First-principles data

Within r²SCAN, hexagonal Sc3SnN2 (#194) is found to have a cell length a of 3.260 angstrom and a c-axis lattice parameter of 19.55 angstrom.
The point defect In_{Ga} in hexagonal Ti6Ga2P (#189) (1 in every 6 substituted) was studied in optB86b-vdW (remark: doubtful: it includes the strain energy of another functional's geometry), where its ΔE_sub equals 1.14 eV.
The point defect V_{Te}⁰ (site 3 of 6) in trigonal TiMo3Se2Te6 (#156) (36-atom supercell) was studied in HSE06, where its density of states within about 0.4 eV of the Fermi energy equals 0.194 states/eV per atom.
Within HSE06, a (001) film of Ba4PtP (approximately 10 Å thick, indexed in the ordered unit cell, with Pd on the outermost Pt sites) is found to have a theoretical bandgap of 0.00 eV.
The point defect Ag_{Si} in orthorhombic Ru2Si (#62) (1 in every 8 substituted) was studied in revTPSS, where its density of states within about 0.4 eV of the Fermi energy equals 0.899 states/eV per atom.
the (11-20) hexagonal W2MoCrN4 surface (#187) (t_film = 7.0 Å) was studied in r²SCAN, where its density of states within about 0.2 eV of the Fermi energy equals 0.506 states/eV per atom.
Within PBEsol, a (100) film of Na4InBr5 (about 14 Å thick ({310} on the underlying cubic axes), with Li for the outermost Na) is found to have a theoretical bandgap of 2.30 eV.
Within PBEsol, the (001) surface of CrRh2 (I41/amd) (22.6 Å film) is found to have a total magnetic moment per atom of 0.50 μB per atom.
The point defect La_{Ba} (site 2 of 2) in trigonal Ba3NbFe2O9 (#164) (with 11.1% lanthanum) was studied in PBEsol (remark: doubtful: the cells may differ in a second way, such as a distortion that only some of them made, so their differences needn't come from the stated change), where its density of states within about 0.4 eV of the Fermi energy equals 0.222 states/eV per atom, its spin polarization near E_F equals -75.86 %, its total magnetization of the cell equals 20.01 μB and its largest atomic spin magnetic moment equals 3.357 μB.
Within LDA (VWN), Zn2SbPI2 (Pm) (remark: doubtful: it includes the strain energy of another functional's geometry) is found to have a ΔH_mix relative to ZnSbI (Cmcm) and ZnPI (Cmcm) of 13.87 meV atom⁻¹.
Within r²SCAN, the point defect Li_{Cu} in monoclinic CuFeCoGe2 (#13) (1 in every 6 substituted) is found to have a ΔE_sub of -0.41 eV.
rhombohedral Ga2SeS (#160) was studied in HSE06@PBE, where its theoretical bandgap equals 2.07 eV.
Within PBEsol, the (010) orthorhombic IrNi5 surface (#38) (t_film = 3.8 Å) is found to have a density of states within about 0.2 eV of the Fermi energy of 1.676 states/eV per atom, a spin polarization near E_F of -50.74 % and a largest atomic spin magnetic moment of 0.836 μB.
Within PBEsol, the point defect W_{Ca} in cubic antiperovskite Ca3GeO (#221) (1 in every 24 substituted) (remark: doubtful: the moment doesn't fit the electron count, so bands are partly filled on this k-mesh) is found to have a total magnetization of the cell of 2.452 μB and a largest atomic spin magnetic moment of 1.138 μB.
Within r²SCAN, the (0001) rhombohedral Fe6ZrGe4 surface (#166) (t_film = 13.1 Å) (remark: not the ground state) is found to have an electron work function of 5.15 eV.
Within WC, the (100) tetragonal RbMgBi surface (#129) (t_film = 4.9 Å) is found to have a CBM depth below vacuum of 2.09 eV.
Pd substituting for Rh (next to 6 Rh and 6 Ru) in Ru3RhPt (P3m1) (25% Pd) was studied in rMS-RPBEl, where its density of states within about 0.4 eV of the Fermi energy equals 1.061 states/eV per atom.
The point defect Ru_{Rh} in tetragonal V2WRh (#123) (1 in every 8 substituted) was studied in HSEsol, where its density of states within about 0.4 eV of the Fermi energy equals 0.752 states/eV per atom.
Within r²SCAN, the point defect Vac_{N}⁰ (next to 3 Ti, 2 V and 1 Zr) in triclinic ZrTi4VN6 (#1) (36-atom supercell) is found to have a density of states within about 0.4 eV of the Fermi energy of 0.438 states/eV per atom.
The point defect P_{C} (site 1 of 4) in triclinic Ge7Si5C4 (#1) (1 in every 8 substituted) was studied in LDA, where its density of states within about 0.4 eV of the Fermi energy equals 0.167 states/eV per atom.
Within HISS, CsBeF3 (P212121) is found to have a theoretical bandgap of 9.97 eV.
the (100) tetragonal Sr2SnSb2 surface (#127) (t_film = 4.1 Å) was studied in HSEsol+SOC, where its electron work function equals 3.83 eV.
Within r2SCAN+D3(BJ), the point defect Mo_{Sc} (site 1 of 2) in orthorhombic scandium(III) sulfide (#70) (1 in every 16 substituted) (remark: doubtful: it includes the strain energy of another functional's geometry) is found to have a ΔE_sub of 4.07 eV.
Within PBEsol, Cr substituting for Ge in CuInGeO4 (Cc) (1 in 4) is found to have a ΔE_sub of -0.15 eV.